DFT results

Crystal & Symmetry & Case & Functional & Remark & Result \\
\hline
orthorhombic MoS8WZr2 & #25 & neutral F_i defect, periodic cell with 24 atoms & r2SCAN+D3(BJ) & doubtful: the cell, or its vacuum, may be too small for this result & maximum host-atom displacement 0.751 angstrom \\
hexagonal Ca2Ga6Y & #191 & - & PBEsol & - & calculated density 5.226 g/cm3; nearest-neighbor distance averaged over all atoms 2.715 angstrom \\
tetragonal CaGe3Rh & #107 & Zr_Ca defect, 1 of 5 replaced & revTPSS & doubtful: it includes the strain energy of another functional's geometry & substitution energy E_sub 0.7 eV \\
L12 Ir3Ti & - & Sc_Ti defect, 1 of 8 replaced & r2SCAN+SOC & - & density of states N(E) averaged over approximately E_F ± 0.4 eV 0.724 states/eV per atom \\